[BLYP] Pd6AuZn2, (010) surface slab, approximately 11 Å in thickness, {001}-oriented with respect to the parent tetragonal axes: E_vac − EF = 4.61 eV
[r²SCAN+rVV10] Cu2Al3 (space group #164), zinc at the copper position (ZnCu), sublattice concentration 1/12: substitutional energy = 1.14 eV
[rVV10] PdSe2O5 (space group C2/c), In substituting for Se, 1 in 8: total spin magnetic moment of the cell = 1 Bohr magnetons, largest local spin magnetic moment μ_spin = 0.300 Bohr magnetons
[PET-MAD-S 1.6 (machine-learned potential)] TiS (titanium(II) sulfide) (space group #187), gold at the titanium position (AuTi), sublattice concentration 1/18: substitutional energy = 4.12 eV
[vdW-DF-C09] NiAs-type SnCu, palladium at the tin position (PdSn), 6.25% Pd-doped: D(E) averaged from about 0.4 eV below to about 0.4 eV above EF = 0.350 states/eV per atom
[r²SCAN+D3(BJ)-ATM] Rh2CuAgAl8 (space group #2), neutral oxygen interstitial defect (O_i), 24 atoms per supercell: D(E) averaged from about 0.4 eV below to about 0.4 eV above EF = 0.245 states/eV per atom
[MACE-MPA-0 (machine-learned potential)] Sr4RhAg2 (space group #12): formation energy per atom = -0.25 eV per atom
[r²SCAN+SOC] ZrAuCu4 (space group #216), neutral gold antisite on the copper site (AuCu), 24 atoms per supercell: D(E) averaged from about 0.4 eV below to about 0.4 eV above EF = 0.427 states/eV per atom